compound, system, method, remark, NQCC C_Q for ¹⁷O [MHz]
amorphous InGaZnO4, "O atom (bonded to 2 In and 2 Zn; 3.82 Å from the defect) at an O vacancy holding one H (charge -1; as H on metal; the missing O was bonded to 1 In, 1 Ga and 2 Zn; nearest metals Ga at 2.0 Å, In at 2.1 Å, Zn at 2.3 Å, Zn at 2.4 Å and In at 3.6 Å)", LAK on r²SCAN geometries, "such values missed their lab check; a learned potential made the glass; it may ionize in a larger cell; metals trap two of the electrons, and in HSE06 such forms are almost never as stable as charge +1", 1.98